{"compound": "the reaction PO* → O* + P* on Ru(0001)", "method": "rev-vdW-DF2", "remark": "not checked against measurements", "reaction energy E_rxn, non-interacting separate adsorbates [eV]": -0.83}
{"compound": "CH2CH* + O* -> CH2C* + OH* on Mo (321)", "method": "RPBE//rev-vdW-DF2", "remark": "not checked against measurements", "reaction energy E_rxn, non-interacting separate adsorbates [eV]": 0.10}